Calculated properties

Q: What does r2SCAN give for a neutral V_Ce center in B₂CeRh₃ [P6/mmm] (calculated in a cell of 36 atoms)?
A: The density of states within about 0.4 eV of the Fermi level is 0.594 states/eV per atom, the spin polarisation near the Fermi level is 30.01 %, the net spin moment of the cell is 4.38 μB and the largest spin moment on one atom is 0.841 μB.

Q: What does vdW-DF give for a (100)-oriented AlTaY surface [P4/nmm] (8.1 Å thick film)?
A: The density of states within about 0.2 eV of the Fermi level is 1.050 states/eV per atom.

Task: estimate the MACE-MPA-0+D3(BJ) (machine-learned potential) result for a neutral Sb vacancy (site 3 of 5) in BiSb5Te9 [P3m1] (45-atom cell, from the pure elements).
Answer: formation energy 1.1 eV

Task: estimate the PBEsol result for CPbZr₂ MAX phase.
Answer: formation energy -0.8 eV/atom

Q: What does PBEsol give for In₃Pd₂ [P4/mbm]?
A: The density of states within about 0.2 eV of the Fermi level is 0.379 states/eV per atom.

Q: What does PET-OMat-S (machine-learned potential) give for P₃Pd₄Sr₂ [I-4m2]?
A: The formation energy is -0.9 eV/atom.

Q: What does HISS give for a Mn_Ti center (site 2 of 2) in Ir₃Rh₃Ti₂ [P-6m2] (1 of 6 replaced)?
A: The density of states within about 0.4 eV of the Fermi level is 0.501 states/eV per atom, the spin polarisation near the Fermi level is -0.74 %, the net spin moment of the cell is 4.161 μB and the largest spin moment on one atom is 4.311 μB.

Task: estimate the PBEsol result for a Ni_Rh center in In₂IrRh [P4/mmm] (1 of 8 replaced).
Answer: density of states within about 0.4 eV of the Fermi level 0.453 states/eV per atom

Task: estimate the HSE06 result for a neutral H vacancy in H2ZnSO5 [C2/c] (36-atom cell).
Answer: calculated widest gap near the Fermi level 4.215 eV, calculated gap between filled and empty levels 2.063 eV, net spin moment of the cell 1 μB and largest spin moment on one atom 0.403 μB

Q: What does r2SCAN give for P substituting for Sb in Cu3SbSe4 [I-42m] (1 in 4)?
A: The density of states within about 0.4 eV of the Fermi level is 0.285 states/eV per atom.

Q: What does r2SCAN give for a neutral Ir vacancy in YIrZn4 [F-43m] (24-atom cell) (remark: doubtful)?
A: The net spin moment of the cell is 1 μB.

Task: estimate the PBEsol result for a neutral Si_Ir center (site 1 of 3) in Ca₂Ir₄Si₃Ta [P-4m2] (calculated in a cell of 30 atoms).
Answer: density of states within about 0.4 eV of the Fermi level 0.518 states/eV per atom

Q: What does PBEsol give for a (110)-oriented InMg₂Y₃ surface [P4/mmm] (5.3 Å thick film)?
A: The density of states within about 0.2 eV of the Fermi level is 1.387 states/eV per atom.

Q: What does LDA give for a (100)-oriented FeGeRh₂ surface [I4/mmm] (7.9 Å thick film)?
A: The calculated band gap is 0.0 eV.

Q: What does BEEF-vdW give for BaRh2In [P63/mmc]?
A: The density of states within about 0.2 eV of the Fermi level is 0.737 states/eV per atom.

Task: estimate the r2SCAN result for a Hf_Zr center (site 2 of 2) in D024 Pt₃Zr (1 of 8 replaced).
Answer: substitution energy -0.1 eV

Q: What does revTPSS give for ZrTaAlC [P63mc]?
A: The density of states within about 0.4 eV of the Fermi level is 0.321 states/eV per atom.

Task: estimate the r2SCAN result for the (001) surface of YScN2 [I41/amd] (9.3 Å film).
Answer: surface energy 1.2 J/m2

Q: What does HSE06 give for a (100)-oriented MgS₂TeZn₂ surface [Imm2] (4.0 Å thick film)?
A: The calculated smallest direct gap is 2.970 eV.

Task: estimate the SevenNet-l3i5 (machine-learned potential) result for a neutral V_O center (site 1 of 3) in BiHf₂NaO₆ [Imm2] (30-atom supercell, referenced to the pure elements).
Answer: formation energy 5.6 eV

Q: What does r2SCAN+rVV10 give for BeTe₃Zn₂ [Imm2] (remark: doubtful: it includes the strain energy of another functional's geometry)?
A: The formation energy is -0.5 eV/atom.

Task: estimate the TASK result for a (100)-oriented Al₄InPSb₄ surface [I-4] (9.6 Å thick film).
Answer: calculated band gap 0.8 eV

Q: What does PBEsol give for a Bi_Te center (4-fold site) in GaInSTe [Pm] (1 of 8 replaced)?
A: The substitution energy is 1.1 eV.

Task: estimate the SevenNet-l3i5 (machine-learned potential) result for Sc2CuS2Te2O14 [P-1].
Answer: shear modulus (Hill average) 21.91 GPa, Young's modulus (Hill average) 57.07 GPa, highest zone-centre vibration of the computed cell 1098 cm⁻¹, Poisson's ratio (Hill average) 0.302, longitudinal speed of sound in a polycrystal 4.393 km/s and transverse speed of sound in a polycrystal 2.337 km/s

Task: estimate the HISS result for a neutral V_Ni center in MgNiPt₂ [P4/mmm] (calculated in a cell of 32 atoms) (remark: doubtful).
Answer: net spin moment of the cell 11.51 μB

Task: estimate the r2SCAN+SOC result for C₂Hf₂Ti [C2/m].
Answer: density of states within about 0.2 eV of the Fermi level 0.344 states/eV per atom

Q: What does vdW-DF3-opt1 give for Ni2Se3 [R-3c]?
A: The volume is 17 Å³/atom.

Q: What does HSE12s give for Sn substituting for Ga (next to 6 Mg and 3 Sc) in MgScGa [P31m] (1 in 9)?
A: The density of states within about 0.4 eV of the Fermi level is 0.394 states/eV per atom.

Task: estimate the r2SCAN result for a (11-20)-oriented WC-type SeZr surface [P-6m2] (5.3 Å thick film).
Answer: work function 3.7 eV

Q: What does mBEEF give for Au₃La₆Pd₉Sb₁₀Si₂ [P1] (pair arrangement: intermediate) (remark: doubtful: it includes the strain energy of another functional's geometry)?
A: The interaction energy of the pair (negative for attraction) is -0.181 eV.

Q: What does HSE06 give for K₂Rh₂S₃Se [Cm]?
A: The density is 4.587 g/cm³, the mean distance to the nearest neighbour is 2.596 Å, the lattice constant a is 15.51 Å, the lattice constant b is 3.684 Å, the lattice constant c is 6.379 Å and the β of the conventional cell is 114.2 °.

Task: estimate the HISS+SOC result for a (100)-oriented BaBi₂Mg surface [P4/nmm] (4.7 Å thick film).
Answer: calculated band gap 0.4 eV